YInO3 in Pnma, +1.5% shear strain between [001] and [010]; r2SCAN meta-GGA; lowest optical phonon at the zone centre (negative if imaginary) 48.22 cm⁻¹; mean electronic relative permittivity 4.222; long-wavelength refractive index (mean over directions) 2.055
BaAsO₃ in Fm3̄m, #225; vdW-DF2 (remark: doubtful: the gap is so narrow that the bands may be inverted); electron effective mass 0.23 electron masses